{"formula": "Ti2VC3", "sg": "P63/mmc", "xc": "PBEsol", "shear modulus μ [GPa]": 160, "Young's modulus [GPa]": 404}
{"formula": "Cs7AgPb8", "sg": "Pa-3", "xc": "r²SCAN+rVV10", "shear modulus μ [GPa]": 5, "Young's modulus [GPa]": 13}
{"formula": "PdPtTe2", "sg": "P-3m1", "xc": "r2SCAN", "shear modulus μ [GPa]": 17, "Young's modulus [GPa]": 48}
{"formula": "KNaMg2H2F4", "sg": "Cmmm", "xc": "r²SCAN+rVV10", "shear modulus μ [GPa]": 43, "Young's modulus [GPa]": 103}
{"formula": "CsCu3Se3", "sg": "Pm-3n", "xc": "r2SCAN", "shear modulus μ [GPa]": 19, "Young's modulus [GPa]": 51}
{"formula": "Si31C33", "sg": "P-43m", "xc": "r2SCAN", "shear modulus μ [GPa]": 206, "Young's modulus [GPa]": 475}
{"formula": "Rb3Ca2W2O8(AsO4)", "sg": "C2/c", "xc": "r2SCAN", "shear modulus μ [GPa]": 25, "Young's modulus [GPa]": 62}
{"formula": "ZnBeS2", "sg": "R3m", "xc": "r²SCAN+rVV10", "shear modulus μ [GPa]": 47, "Young's modulus [GPa]": 119}
{"formula": "Zn2InOF5", "sg": "Pmn21", "xc": "r²SCAN+rVV10", "shear modulus μ [GPa]": 37, "Young's modulus [GPa]": 99}
{"formula": "Pd2Cu3", "sg": "I4/mmm", "xc": "r2SCAN", "shear modulus μ [GPa]": 45, "Young's modulus [GPa]": 125}
{"formula": "Mg2CdZnSe4", "sg": "I-42m", "xc": "r²SCAN+rVV10", "shear modulus μ [GPa]": 19, "Young's modulus [GPa]": 50}
{"formula": "Ge2TeI2", "sg": "R-3m", "xc": "r²SCAN+D4", "shear modulus μ [GPa]": 13, "Young's modulus [GPa]": 33}
{"formula": "Ca4CrRhV2O12", "sg": "P-1", "xc": "r²SCAN+U", "shear modulus μ [GPa]": 98, "Young's modulus [GPa]": 251}
{"formula": "columbium carbide (NbC)", "sg": "P63/mmc", "xc": "r2SCAN", "shear modulus μ [GPa]": 193, "Young's modulus [GPa]": 478, "experiment": "NbC (B1, Fm-3m): shear modulus = 188 GPa (300 K); NbC (Fm-3m): Young's modulus = 580 GPa"}
{"formula": "Li3Al4AsS6", "sg": "R3", "xc": "r2SCAN", "shear modulus μ [GPa]": 27, "Young's modulus [GPa]": 70}
{"formula": "Li2Ag4Te3", "sg": "P21/c", "xc": "r²SCAN+D4", "shear modulus μ [GPa]": 16, "Young's modulus [GPa]": 42}